1. Mg₆ZnAl (space group P3m1), Mg_Zn[0], supercell of 72 atoms: HISS DOS within ~0.4 eV of E_F 0.332 states/eV per atom
2. Y₃AgIn₅ (space group P31m): DFT-r2SCAN DOS within ~0.4 eV of E_F 0.422 states/eV per atom
3. Sc₃GaCN (space group P-3m1): DFT-r2SCAN lattice parameter a 3.245 Å
4. YRh2B2C (space group I4/mmm), (100) surface, 9.4 Å film: SCAN+rVV10 workfunction 4.35 eV